In<sub>3</sub>RhSc<sub>3</sub>Sn<sub>2</sub> (P-62m)
functional: GGA-PBEsol
formation energy: -0.58 eV/atom

In<sub>4</sub>Ir<sub>2</sub>Y<sub>3</sub> (P-6)
functional: GGA-PBEsol
formation energy: -0.67 eV/atom

AgInSn (P2/m)
functional: GGA-PBEsol
formation energy: -0.01 eV/atom

Co<sub>2</sub>Cu<sub>2</sub>Ni (C2/m)
functional: MS-PBEl
remark: doubtful: it includes the strain energy of another functional's geometry
formation energy: 0.08 eV/atom

CdHg<sub>2</sub>Te<sub>3</sub> (F222)
functional: r²SCAN
formation energy: -0.07 eV/atom

CsFS<sub>2</sub>Th (P2<sub>1</sub>/m)
functional: SOGGA
formation energy: -2.31 eV/atom

ScW<sub>5</sub> (C2/m)
functional: r²SCAN
formation energy: 0.13 eV/atom

P<sub>2</sub>YZr (R-3m)
functional: PET-OMat-S (machine-learned potential)
formation energy: -1.52 eV/atom